Computed values

DFT (r2SCAN) predicts that the (1 0 1) facet of BaPtSn$_{3}$ [I4mm] (terminated by Sn over Pt) has a vacuum work function of 4.51 eV.
DFT (r2SCAN) predicts that the (101) surface of NdPd2Si2 [I4/mmm] (ending in Nd over Pd) has a vacuum work function of 2.22 eV.
DFT (r2SCAN) gives the (0 0 1) facet of Ba$_{2}$Ir$_{2}$InSn$_{3}$ [Cm] (terminated by Sn over BaIr and Sn) a vacuum work function of 3.71 eV.
DFT (r2SCAN) gives the (1 0 3) facet of SrMnRuAs$_{2}$ [I$\bar{4}$m2] (terminated by Ru over As) a vacuum work function of 4.05 eV.